Calculated properties

WC gives orthorhombic CoNiSi2 (space group Pmm2, #25) a DOS within ~0.2 eV of E_F of 0.385 states/eV per atom, an average band velocity magnitude at E_F of 3.803 10⁵ m/s, a DOS spin polarization near E_F of -22.88 % and a maximum spin magnetic moment on a single atom of 0.293 Bohr magnetons.